Calculations on Sc$_{4}$C$_{2}$F (space group R-3m, No. 166) with SG4 yield a density of states within about 0.4 eV of the Fermi level of 0.598 states/eV per atom.
With r²SCAN, we obtain for a neutral Cu vacancy in Hf3Cu2Zn3 (space group P-62m) (24-atom cell) a density of states within about 0.4 eV of the Fermi level of 0.760 states/eV per atom.
With r²SCAN, we obtain for Fe$_{3}$Co$_{3}$Pt$_{2}$Ni$_{2}$ (space group P4mm, No. 99) a density of states within about 0.4 eV of the Fermi level of 0.591 states/eV per atom, a spin polarisation near the Fermi level of -55.17 % and a largest spin moment on one atom of 3.116 μB.
Calculations on the point defect V$_\text{Ni}^{×}$ (site 2 of 4) in Ti$_{2}$Ni$_{9}$Zn (space group P4/mmm, No. 123) (48-atom cell) with r²SCAN yield a density of states within about 0.4 eV of the Fermi level of 0.586 states/eV per atom, a spin polarisation near the Fermi level of -39.49 %, a net spin moment of the cell of 4.819 μB and a largest spin moment on one atom of 0.491 μB.
Calculations on CaZnSn (space group Cmcm, No. 63) with PBEsol yield a density of states within about 0.4 eV of the Fermi level of 0.266 states/eV per atom.
With r2SCAN-L, we obtain for TaPt$_{4}$ (space group I4/m, No. 87) a density of states within about 0.4 eV of the Fermi level of 0.978 states/eV per atom.
Calculations on a neutral O vacancy in SrW4O12 (space group Im-3m) (34-atom cell) with PBEsol (remark: doubtful) yield a density of states within about 0.4 eV of the Fermi level of 0.225 states/eV per atom.
Calculations on L12 VPd$_{3}$ with optB88-vdW+SOC yield a density of states within about 0.4 eV of the Fermi level of 1.020 states/eV per atom, a largest spin moment on one atom of 1.277 μB and a largest orbital moment on one atom, in size of 0.026 μB.
With PBEsol, we obtain for CrPd$_{5}$P (space group P4/mmm, No. 123) a density of states within about 0.4 eV of the Fermi level of 0.703 states/eV per atom, a spin polarisation near the Fermi level of 72.10 % and a largest spin moment on one atom of 3.125 μB.
Calculations on a neutral Zn-on-Mg antisite in MgAg5Zn2 (space group I4/mcm) (32-atom cell) with HSE06 yield a density of states within about 0.4 eV of the Fermi level of 0.237 states/eV per atom.
With PBEsol, we obtain for L12 Fe$_{3}$Ga (space group Pm-3m, No. 221) a density of states within about 0.4 eV of the Fermi level of 0.683 states/eV per atom, a spin polarisation near the Fermi level of -13.38 %, a shear modulus (Hill average) of 68.54 GPa, a Young's modulus (Hill average) of 183.5 GPa, an elastic constant C11 of 220.3 GPa and an elastic constant C12 of 174.8 GPa.
Calculations on the point defect Cu$_\text{Ni}$ (5-fold site) in HfTi$_{2}$Ni$_{2}$Si$_{3}$ (space group Pm, No. 6) (1 in 8) with r2SCAN-L yield a density of states within about 0.4 eV of the Fermi level of 0.810 states/eV per atom.
With HSE06+D3(BJ), we obtain for the point defect S$_\text{Se}$ (site 2 of 4) in Mo$_{3}$VSe$_{8}$ (space group Pmm2, No. 25) (3.12% S) (remark: doubtful: the cells may differ in a second way, such as a distortion that only some of them made, so their differences needn't come from the stated change) a density of states within about 0.4 eV of the Fermi level of 0.130 states/eV per atom.
With rev-vdW-DF2, we obtain for La$_{3}$Rh$_{18}$Ga$_{2}$Si$_{10}$ (space group C2, No. 5) (middle pair) a density of states within about 0.4 eV of the Fermi level of 0.389 states/eV per atom.
With PBEsol, we obtain for Ta3Nb4Co6 (space group R-3m) a density of states within about 0.4 eV of the Fermi level of 1.035 states/eV per atom, a shear modulus (Hill average) of 112.6 GPa, a Young's modulus (Hill average) of 291.9 GPa, an elastic constant C11 of 414.3 GPa, an elastic constant C12 of 137.4 GPa and an elastic constant C13 of 161.5 GPa.
Calculations on the point defect V$_\text{Ba}^{×}$ in Ba$_{2}$CaBiO$_{6}$ (space group R-3, No. 148) (30-atom cell) with v2-sregTM yield a density of states within about 0.4 eV of the Fermi level of 0.975 states/eV per atom.
With PBEsol, we obtain for the point defect Cl$_\text{S}$ in PtPS (space group P2$_{1}$3, No. 198) (1 in 16) a density of states within about 0.4 eV of the Fermi level of 0.441 states/eV per atom.
With SCAN, we obtain for the point defect V$_\text{Sn}^{×}$ (site 5 of 6) in Sn$_{3}$Ge$_{3}$Si (space group Cm, No. 8) (42-atom cell) a density of states within about 0.4 eV of the Fermi level of 0.193 states/eV per atom.
Calculations on Pb substituting for Sb in Ti6CSb (space group R-3) (1 in 4) with HSE06 yield a density of states within about 0.4 eV of the Fermi level of 0.420 states/eV per atom.
With LDA, we obtain for the point defect V$_\text{Ru}^{×}$ (next to 6 Al and 3 U) in URuAl (space group P-62m, No. 189) (27-atom cell) a density of states within about 0.4 eV of the Fermi level of 2.012 states/eV per atom, a spin polarisation near the Fermi level of 38.97 %, a net spin moment of the cell of 11.02 μB and a largest spin moment on one atom of 1.169 μB.
With PBEsol, we obtain for Si substituting for Bi in Hf3Zr3ZnBi2 (space group P31m) (1 in 12) a density of states within about 0.4 eV of the Fermi level of 0.648 states/eV per atom.
With r2SCAN-L, we obtain for Ca$_{2}$Mg$_{3}$Ag (space group P6$_{3}$/mmc, No. 194) a density of states within about 0.4 eV of the Fermi level of 0.622 states/eV per atom.
With TM, we obtain for Ni substituting for Cu in YCuBC (space group P4/nmm) (1 in 8) a density of states within about 0.4 eV of the Fermi level of 0.304 states/eV per atom.
With AM05, we obtain for the point defect Lu$_\text{Ti}$ (site 2 of 2) in Ni3Ti-type TiPt$_{3}$ (1 in 8) a density of states within about 0.4 eV of the Fermi level of 0.487 states/eV per atom.